Computed values

the first transition state in the aqueous cleavage of the In-O bond of In(OH)F(H2O)-OIn(OH)2(H2O) (a cluster model of In2O3) by HF with H3O⁺, 3 further explicit waters, etchant at 1 mol/L, its parts already together, a path on which the metal first binds the new group; at this point: In-F forms by B3LYP-D4/C-PCM → In-O distance (bond to the leaving group) 2.134 Å, magnitude of the imaginary frequency 107 cm-1, In-F distance (forming bond) 2.840 Å, angle between the forming bond and the bond to the leaving group 86 degrees
the third transition state in the aqueous cleavage of the In-O bond of In(OH)2(H2O)-OIn(OH)2(H2O) (a cluster model of In2O3) by HF2⁻, 3 further explicit waters, etchant at 1 mol/L, a path on which the metal first binds the new group; at this point: In-O breaks by B3LYP-D4/C-PCM → In-O distance (bond to the leaving group) 3.007 Å, magnitude of the imaginary frequency 102 cm-1